Simulation summary

Q: What does r2SCAN+rVV10 give for a shorted capacitor of polar (Pca21) Hf0.5Zr0.5O2 (111) between Ru(0001) electrodes (6 cation planes thick, ordered alloy, hcp Ru strained to fit the film, abrupt single-domain model, polarization counted from cubic fluorite, with W in place of the metal of the electrode's first plane at its top interface, polarized away from the top interface, at the interface that the polarization points toward) (remark: not checked against measurements)?
A: The area-normalised count of contacts from film oxygen to electrode ruthenium is 6.6 per nm², the minimum O(film)–Ru(electrode) interatomic distance d_min is 2.04 Å, the mean interfacial bond length between film O and electrode Ru is 2.09 Å, the area-normalised count of contacts from film zirconium to electrode ruthenium is 17.7 per nm², the minimum Zr(film)–Ru(electrode) interatomic distance d_min is 2.95 Å and the mean interfacial bond length between film Zr and electrode Ru is 3.39 Å.